{"formula": "Mo((CH3)3CN)2Cl2 adsorbed on Mo(110) precovered with 6.8 N per nm²", "case": "A = 1.75 nm²", "xc": "r2SCAN+rVV10//rev-vdW-DF2", "remark": "the same calculation in rev-vdW-DF2 missed its lab check on clean surfaces; the surface itself rearranges; the layer rearranges into a higher form than its reference, and a lower one may exist; it may split as it lands; an adsorbed state may be short-lived", "change in adsorption energy from the clean surface (positive if weaker) [eV]": 2.27}
{"formula": "Ru(PhEt)(chd) adsorbed on Ru(0001) precovered with 7.5 NH per nm²", "case": "1.59 nm² cell, PhEt: ethylbenzene, chd: 1,3-cyclohexadiene", "xc": "RPBE//rev-vdW-DF2", "remark": "the same calculation in rev-vdW-DF2 missed its lab check on clean surfaces; it binds differently on the clean surface", "change in adsorption energy from the clean surface (positive if weaker) [eV]": -0.04}